Calculated properties

At the r2SCAN+SOC level, hole-type charge carriers in La$_{3}$AuO$_{6}$ [P2/m] shows a S (900 K, doping 1e+18 cm⁻³) of 775 μV K⁻¹, a S (900 K, doping 1e+19 cm⁻³) of 576 μV K⁻¹, a S (900 K, doping 1e+20 cm⁻³) of 378 μV K⁻¹ and a S (900 K, doping 1e+21 cm⁻³) of 181 μV K⁻¹.
At the r2SCAN+rVV10 level, indium monosulfide (InS) [R$\bar{3}$m] (at a temperature of 300 K) shows a frequency ω at which the normalized cumulative κ$_{L}$ reaches 50% of 53 cm^-1 and a frequency ω at which the normalized cumulative κ$_{L}$ reaches 90% of 95 cm^-1.
At the r2SCAN+SOC level, AgHg2BSe4 [I-4] (remark: The undoped crystal's own electrons and holes change the coefficient by 10 μV/K or more up to 10¹⁸ per cm³ at 300 K, up to 10¹⁹ at 600 K and up to 10²⁰ at 900 K, and the second set's often at heavier doping and lower temperature too. Those values, of which some even have their sign reversed, hang on the gap, and on giving electrons and holes the same relaxation time. r2SCAN usually makes a gap too narrow. HSE06 gives these bands a gap of 0.59 eV) shows an intrinsic carrier concentration at 300 K of 2.2e+17 per cm³, an intrinsic carrier concentration at 600 K of 2.2e+18 per cm³ and an intrinsic carrier concentration at 900 K of 7.8e+18 per cm³.
At the HSE06+SOC level, Ba$_{3}$Mg$_{2}$Sb$_{4}$ [C2/m] shows a S (undoped, 300 K) of -18 μV K⁻¹, a S (undoped, 600 K) of -18 μV K⁻¹ and a S (undoped, 900 K) of -24 μV K⁻¹.
According to DFT-r2SCAN, matlockite (lead fluorochloride) [P4/nmm] has a specific heat at constant volume at 298 K of 0.273 J/(g K).
At the DFT-HSE06 level, Sr$_{2}$ZnRuO$_{6}$ [C2/m] shows an electronic part of the relative permittivity (ε$_{el}$) of 6.43, a refractive index of 2.54, a n$_{max}$ − n$_{min}$ of 0.233, a reflectance R (hν < E$_{g}$) of 0.189 and an electronic polarizability of 18.8 Å³ per formula unit.
According to r2SCAN+rVV10, matlockite-type calcium hydride bromide (at a temperature of 300 K) has an upper cut-off frequency enclosing 50% of the integrated spectral thermal conductivity κ(ω) for 100 nm grains of 76 cm^-1 and an upper cut-off frequency enclosing 90% of the integrated spectral thermal conductivity κ(ω) for 100 nm grains of 175 cm^-1.
According to r2SCAN+rVV10 and r2SCAN, C4H8BNaO4 [C2/c] has an electron–LO-phonon coupling constant α$_{e}$ of 3.72, a stabilisation energy of the electron polaron of 167 meV, a dimensionless Fröhlich hole–phonon coupling constant of 5.40, a stabilisation energy of the hole polaron of 247 meV and a mean energy of the longitudinal polar phonons of 43 meV.
According to r2SCAN+rVV10, Sr₃Y₂UP₆ [C2/m] has an average second-order on-site IFC of Sr atoms of 87 N/m, an average second-order on-site IFC of Y atoms of 124 N/m, an average second-order on-site IFC of U atoms of 248 N/m and an average second-order on-site IFC of P atoms of 109 N/m.
At the DFT-r2SCAN level, ordered Mg$_{0.125}$Cd$_{0.875}$Te [F$\bar{4}$3m] shows a Frohlich mass (hole) of 0.59 m0 and a Frohlich mass (electron) of 0.11 m0.
At the r2SCAN+SOC level, electrons as charge carriers in Sr$_{2}$Zn$_{2}$Sb$_{2}$O [P6$_{3}$/mmc] (remark: The undoped crystal's own electrons and holes change the coefficient by 10 μV/K or more up to 10¹⁸ per cm³ at 900 K, and the second set's often at heavier doping and lower temperature too. Those values hang on the gap, and on giving electrons and holes the same relaxation time. r2SCAN usually makes a gap too narrow. HSE06 gives these bands a gap of 0.94 eV) shows a S (300 K, doping 1e+18 cm⁻³) of -482 μV K⁻¹, a S (300 K, doping 1e+19 cm⁻³) of -287 μV K⁻¹, a S (300 K, doping 1e+20 cm⁻³) of -114 μV K⁻¹ and a S (300 K, doping 1e+21 cm⁻³) of -27 μV K⁻¹.
According to DFT-r2SCAN, TlSbP$_{2}$S$_{6}$ [P2$_{1}$] has a refractive index for light polarized along the b axis of 2.497, an index of refraction (polarization at polar angle 61° from z, azimuth 180° from x) of 2.533 and an index of refraction (polarization at polar angle 29° from z, azimuth 0° from x) of 2.687.